Relaxed structures from a DFT study of OH adsorbed on AlN(10-10), with one F on each top Al and one H on each top N

They can include metastable forms and reference structures, such as a clean host or a free molecule. Learned potentials proposed many of the starting structures, and made any amorphous part.

A slab (Al48F12H13N48O, net moment 1 μB), relaxed in r2SCAN+rVV10 with the first 60 atoms held:
122
Lattice="10.556 0 0 -4.6852 8.7729 0 0 0 29" pbc="T T F"
F 1.662 0.183 5
F 4.399 1.645 5
F 7.137 3.107 5
F -0.681 4.57 5
F 2.057 6.031 5
F 4.794 7.494 5
H 8.136 1.237 5.637
H 0.318 2.699 5.636
H 3.056 4.161 5.636
H 5.794 5.623 5.637
H -2.025 7.085 5.637
H 0.713 8.548 5.637
Al 1.38 0.71 6.552
N 8.307 0.917 6.597
Al 4.118 2.172 6.552
N 0.489 2.379 6.597
Al 6.856 3.635 6.552
N 3.227 3.841 6.597
Al -0.963 5.097 6.552
N 5.964 5.304 6.597
Al 1.775 6.559 6.552
N -1.854 6.766 6.597
Al 4.513 8.021 6.552
N 0.884 8.228 6.597
Al 6.636 0.751 7.45
Al -1.182 2.213 7.45
Al 1.556 3.675 7.45
Al 4.294 5.137 7.45
Al -3.524 6.599 7.45
Al -0.787 8.061 7.45
N 3.015 0.944 7.467
N 5.753 2.406 7.467
N -2.066 3.868 7.467
N 0.672 5.33 7.467
N 3.41 6.792 7.467
N -4.408 8.254 7.467
Al 0 0 9.25
N 6.924 0.213 9.236
Al 2.738 1.462 9.25
N -0.894 1.675 9.236
Al 5.476 2.924 9.25
N 1.843 3.137 9.236
Al -2.342 4.386 9.25
N 4.581 4.599 9.236
Al 0.395 5.848 9.25
N -3.237 6.062 9.236
Al 3.133 7.311 9.25
N -0.499 7.524 9.236
Al 5.278 0.001 10.14
Al 8.015 1.463 10.14
Al 0.197 2.925 10.14
Al 2.935 4.387 10.14
Al 5.673 5.849 10.14
Al -2.146 7.311 10.14
N 1.646 0.213 10.15
N 4.383 1.675 10.15
N 7.121 3.137 10.151
N -0.697 4.6 10.151
N 2.041 6.062 10.15
N 4.779 7.524 10.15
Al 1.363 0.739 11.936
N 8.296 0.944 11.927
Al 4.106 2.199 11.942
N 0.477 2.412 11.927
Al 6.839 3.665 11.939
N 3.22 3.866 11.927
Al -0.97 5.119 11.945
N 5.951 5.338 11.935
Al 1.764 6.567 11.938
N -1.873 6.79 11.938
Al 4.502 8.037 11.939
N 0.874 8.249 11.922
Al 6.649 0.729 12.822
Al -1.173 2.209 12.816
N 5.759 2.398 12.835
N 8.481 3.881 12.849
Al 4.31 5.107 12.849
N 0.682 5.312 12.84
N 3.405 6.784 12.835
Al -0.793 8.063 12.782
N -4.405 8.259 12.834
N 3.005 0.947 12.854
Al 1.589 3.643 12.851
Al 7.037 6.581 12.865
N -0.233 7.559 14.495
Al 10.53 0.047 14.592
N 6.935 0.222 14.603
N -0.887 1.7 14.589
Al 5.47 2.932 14.615
N 1.864 3.147 14.633
Al -2.368 4.432 14.63
N 4.603 4.568 14.61
Al 0.442 5.807 14.637
Al 3.101 7.321 14.607
Al 2.728 1.479 14.654
N 7.273 6.06 14.652
N 4.753 7.565 15.426
N 1.619 0.195 15.546
Al 8.055 1.443 15.509
N 4.411 1.632 15.494
Al 0.226 2.916 15.518
N 7.141 3.108 15.491
N -0.689 4.578 15.478
N 2.08 6.013 15.519
Al 5.345 0.016 15.6
Al 3.053 4.38 15.724
Al 5.532 5.853 15.698
Al -2.654 7.188 15.996
H 1.399 0.679 16.43
H 4.189 1.979 16.435
H -0.81 4.902 16.441
H 4.545 7.905 16.372
H 7.001 3.346 16.476
H 1.907 6.407 16.451
F -1.217 7.063 16.843
F 4.37 5.347 16.956
F 8.324 0.96 17.081
F 0.338 2.344 17.082
F 2.915 3.367 17.075
O 6.719 6.354 17.076
F 1.103 8.335 17.136
H 6.434 6.503 17.98

A slab (Al48F12H13N48O, net moment 1 μB), relaxed in r2SCAN+rVV10 with the first 60 atoms held:
122
Lattice="10.556 0 0 -4.6852 8.7729 0 0 0 29" pbc="T T F"
F 1.662 0.183 5
F 4.399 1.645 5
F 7.137 3.107 5
F -0.681 4.57 5
F 2.057 6.031 5
F 4.794 7.494 5
H 8.136 1.237 5.637
H 0.318 2.699 5.636
H 3.056 4.161 5.636
H 5.794 5.623 5.637
H -2.025 7.085 5.637
H 0.713 8.548 5.637
Al 1.38 0.71 6.552
N 8.307 0.917 6.597
Al 4.118 2.172 6.552
N 0.489 2.379 6.597
Al 6.856 3.635 6.552
N 3.227 3.841 6.597
Al -0.963 5.097 6.552
N 5.964 5.304 6.597
Al 1.775 6.559 6.552
N -1.854 6.766 6.597
Al 4.513 8.021 6.552
N 0.884 8.228 6.597
Al 6.636 0.751 7.45
Al -1.182 2.213 7.45
Al 1.556 3.675 7.45
Al 4.294 5.137 7.45
Al -3.524 6.599 7.45
Al -0.787 8.061 7.45
N 3.015 0.944 7.467
N 5.753 2.406 7.467
N -2.066 3.868 7.467
N 0.672 5.33 7.467
N 3.41 6.792 7.467
N -4.408 8.254 7.467
Al 0 0 9.25
N 6.924 0.213 9.236
Al 2.738 1.462 9.25
N -0.894 1.675 9.236
Al 5.476 2.924 9.25
N 1.843 3.137 9.236
Al -2.342 4.386 9.25
N 4.581 4.599 9.236
Al 0.395 5.848 9.25
N -3.237 6.062 9.236
Al 3.133 7.311 9.25
N -0.499 7.524 9.236
Al 5.278 0.001 10.14
Al 8.015 1.463 10.14
Al 0.197 2.925 10.14
Al 2.935 4.387 10.14
Al 5.673 5.849 10.14
Al -2.146 7.311 10.14
N 1.646 0.213 10.15
N 4.383 1.675 10.15
N 7.121 3.137 10.151
N -0.697 4.6 10.151
N 2.041 6.062 10.15
N 4.779 7.524 10.15
Al 1.373 0.742 11.938
N 8.291 0.941 11.923
Al 4.104 2.198 11.94
N 0.48 2.411 11.925
Al 6.849 3.655 11.944
N 3.22 3.875 11.94
Al -0.975 5.112 11.942
N 5.943 5.325 11.941
Al 1.765 6.575 11.94
N -1.864 6.792 11.926
Al 4.493 8.039 11.938
N 0.872 8.253 11.926
Al 6.646 0.733 12.821
N 3.015 0.945 12.845
Al -1.164 2.186 12.821
N 5.751 2.41 12.84
Al 1.572 3.664 12.84
N -2.059 3.859 12.846
N 0.665 5.332 12.836
Al 7.021 6.601 12.778
N 3.415 6.78 12.844
Al -0.772 8.046 12.831
N 6.144 8.258 12.829
Al 4.31 5.106 12.886
N -2.986 6.124 14.501
Al 0.006 0.005 14.616
N 6.938 0.197 14.592
Al 2.737 1.521 14.629
N -0.883 1.654 14.592
Al 5.476 2.942 14.628
N 1.841 3.16 14.611
Al 0.383 5.848 14.623
Al 3.109 7.313 14.614
N -0.467 7.526 14.61
Al -2.331 4.373 14.65
N 4.584 4.587 14.693
N 1.667 0.213 15.483
Al 8.046 1.417 15.503
N 4.425 1.626 15.457
Al 0.22 2.878 15.521
N 7.155 3.067 15.451
N -0.667 4.552 15.498
N 2.026 6.029 15.479
N 4.782 7.531 15.498
Al 0.637 8.754 15.517
Al -2.067 7.37 15.555
Al 2.933 4.356 15.72
Al 5.247 5.785 15.988
H 1.483 0.557 16.433
H 4.213 1.936 16.413
H 7.016 3.412 16.406
H 1.866 6.413 16.418
H 4.548 7.981 16.397
H -0.819 4.847 16.467
O 6.701 5.407 16.823
F 2.888 3.27 17.021
F 8.283 0.872 17.061
F 0.316 2.299 17.08
F 3.976 5.441 17.097
F 0.906 8.234 17.076
F -1.785 6.95 17.155
H 7.235 5.958 17.408
